Simulation summary

## Fe₂Ni (I4/mmm, #139), (110) facet, d_slab = 6.9 Å
PBEsol results
average DOS within approximately ±0.2 eV of the Fermi level: 1.090 states/eV per atom
degree of spin polarisation around E_F: -55.71 %
maximum atom-resolved spin moment: 2.831 Bohr magnetons

## AuCuSb (Pmm2, #25), (010) facet, d_slab = 14.7 Å
r²SCAN+SOC results
average DOS within approximately ±0.2 eV of the Fermi level: 0.337 states/eV per atom

## MoTe₂ (P2₁/m, #11), 2D form, 2-layer stack
LDA (VWN) results
average DOS within approximately ±0.2 eV of the Fermi level: 0.318 states/eV per atom

## AgCuIn4 (I422), (100) surface, 10.2 Å film
PBEsol results
average DOS within approximately ±0.2 eV of the Fermi level: 0.455 states/eV per atom

## Cu₂Ni, (010) surface slab, ca. 7 Å thick
PBEsol+SOC results
remark: doubtful
average DOS within approximately ±0.2 eV of the Fermi level: 0.778 states/eV per atom

## Te₂Zr (P-3m1, #164), 2D form, 3-layer stack
PBE+D3(BJ) results
average DOS within approximately ±0.2 eV of the Fermi level: 0.326 states/eV per atom

## N₃Ti₂Zr (Immm, #71), (010) facet, d_slab = 6.6 Å
r2SCAN results
average DOS within approximately ±0.2 eV of the Fermi level: 0.411 states/eV per atom

## CNNb₂ (P3m1, #156), (11-20) facet, d_slab = 6.5 Å
PW91 results
average DOS within approximately ±0.2 eV of the Fermi level: 0.535 states/eV per atom

## PdSiW (Pnma, #62), (001) facet, d_slab = 7.5 Å
PBE results
average DOS within approximately ±0.2 eV of the Fermi level: 0.521 states/eV per atom

## CoGa₃ (P4₂/mnm, #136), (100) facet, d_slab = 12.5 Å
LDA results
average DOS within approximately ±0.2 eV of the Fermi level: 0.551 states/eV per atom

## CaGe (Cmcm, #63), (001) facet, d_slab = 15.7 Å
r2SCAN results
average DOS within approximately ±0.2 eV of the Fermi level: 0.177 states/eV per atom

## AuCoSi₂ (Pmn2₁, #31), (100) facet, d_slab = 3.5 Å
r2SCAN results
remark: doubtful
average DOS within approximately ±0.2 eV of the Fermi level: 0.295 states/eV per atom

## RhSi₃Th (I4mm, #107)
LDA results
average DOS within approximately ±0.2 eV of the Fermi level: 0.356 states/eV per atom

## orthorhombic Ni₃Ta, (100) facet, d_slab = 8.5 Å
PBEsol results
average DOS within approximately ±0.2 eV of the Fermi level: 0.702 states/eV per atom

## YP (Fm-3m), (001) surface, 16.8 Å film
LDA results
average DOS within approximately ±0.2 eV of the Fermi level: 0.109 states/eV per atom

## GePd₂Si (Pmn2₁, #31), (100) facet, d_slab = 6.9 Å
PBE results
remark: doubtful
average DOS within approximately ±0.2 eV of the Fermi level: 0.354 states/eV per atom

## η-AuSn₄ (Ccce, #68), (001) facet, d_slab = 9.8 Å
r2SCAN results
average DOS within approximately ±0.2 eV of the Fermi level: 0.397 states/eV per atom

## Y2Al3As2 (C2/m), (001) surface, 14.0 Å film
LDA results
average DOS within approximately ±0.2 eV of the Fermi level: 0.337 states/eV per atom

## CuSe₂ (Pnnm, #58), (010) facet, d_slab = 15.3 Å
PBE+D3(BJ) results
average DOS within approximately ±0.2 eV of the Fermi level: 0.528 states/eV per atom

## RuCoSi2 (P21), (001) surface, 13.7 Å film
PBEsol results
average DOS within approximately ±0.2 eV of the Fermi level: 0.529 states/eV per atom
degree of spin polarisation around E_F: -6.47 %
maximum atom-resolved spin moment: 0.515 Bohr magnetons

## 2H-S₂Ta, 2D form, 3-layer stack
optB88-vdW results
average DOS within approximately ±0.2 eV of the Fermi level: 0.764 states/eV per atom

## GeTa₂Te (Imm2, #44), (010) facet, d_slab = 3.6 Å
PBEsol results
average DOS within approximately ±0.2 eV of the Fermi level: 1.044 states/eV per atom

## InP, (110) surface slab, ca. 8 Å thick
PW91 results
average DOS within approximately ±0.2 eV of the Fermi level: 0.335 states/eV per atom

## epsilon-Cu3Sn (Pmmn), (100) surface, 4.3 Å film
WC results
average DOS within approximately ±0.2 eV of the Fermi level: 0.508 states/eV per atom

## GePdPtSi (P2₁/m, #11), (010) facet, d_slab = 7.2 Å
PBE results
average DOS within approximately ±0.2 eV of the Fermi level: 0.432 states/eV per atom

## As₂CaCo₂, (101) surface slab, around 7 Å in thickness, indices relative to the ordered structure's axes
PBEsol results
average DOS within approximately ±0.2 eV of the Fermi level: 0.607 states/eV per atom
maximum atom-resolved spin moment: 0.000 Bohr magnetons

## GaRu₃ (P6₃/mmc, #194), (0001) facet, d_slab = 8.6 Å
LDA results
average DOS within approximately ±0.2 eV of the Fermi level: 1.367 states/eV per atom

## fluorite-type PtSn₂ (Fm-3m, #225), (111) facet, d_slab = 11.3 Å
LDA results
average DOS within approximately ±0.2 eV of the Fermi level: 0.410 states/eV per atom

## NiRu, (101) surface slab, ~8 Å thick ({111} of the parent cubic lattice), outermost Ni replaced by Ag
r2SCAN results
average DOS within approximately ±0.2 eV of the Fermi level: 1.270 states/eV per atom

## Si3C (P3m1), (11-20) surface, 5.1 Å film
PBE results
average DOS within approximately ±0.2 eV of the Fermi level: 0.477 states/eV per atom

## fluorite-type AuGa₂, (111) facet, d_slab = 7.2 Å
PBE results
average DOS within approximately ±0.2 eV of the Fermi level: 0.413 states/eV per atom

## hexagonal close-packed Zn, (0001) facet, d_slab = 4.9 Å
PBEsol results
average DOS within approximately ±0.2 eV of the Fermi level: 0.289 states/eV per atom